With r²SCAN, we obtain for TbAgSn in P63mc, hexagonal a CIE L* of 79, an a* (CIELAB colour) of 0.00, a CIELAB b* (+ yellow, − blue) of 8 and a chroma C* of 8.
Calculations on LaNiAg in Cmcm, orthorhombic with r²SCAN yield a CIE L* of 78, an a* (CIELAB colour) of -2, a CIELAB b* (+ yellow, − blue) of 2 and a chroma C* of 3.